DFT results

At the HSE06 on r²SCAN geometries level, a metal with a share of the trapped electrons at interstitial H (charge -1; with two electrons trapped on metals) in amorphous InGaZnO4 generated with a cooling rate of 270 K/ps (remark: such values missed their lab check; a learned potential made the glass; most sites may ionize in a larger cell; some sites include a lasting rearrangement of the glass; most sites are probably less stable than at charge +1) shows an average magnitude of C_Q(⁶⁷Zn) over 7 such Zn sites of 21.6 MHz, an unsigned ⁶⁷Zn QCC (C_Q), min. over 7 Zn sites of 8.9 MHz, a greatest magnitude of C_Q = e²qQ/h for ⁶⁷Zn among 7 sites where the species is Zn of 30.3 MHz and a 1σ width of the distribution of zinc-67 quadrupolar coupling (C_Q) magnitudes over 7 Zn sites of 7.0 MHz.
At the HSE06 on r²SCAN geometries level, the nearest metal to an H on metal at an O vacancy holding two H (charge +2) in amorphous In-Zn oxide (In:Zn = 1:3) (remark: such values missed their lab check; a learned potential made the glass) shows an average magnitude of C_Q(⁶⁷Zn) over 4 such Zn sites of 17.3 MHz, an unsigned ⁶⁷Zn QCC (C_Q), min. over 4 Zn sites of 11.6 MHz, a greatest magnitude of C_Q = e²qQ/h for ⁶⁷Zn among 4 sites where the species is Zn of 24.9 MHz and a 1σ width of the distribution of zinc-67 quadrupolar coupling (C_Q) magnitudes over 4 Zn sites of 5.6 MHz.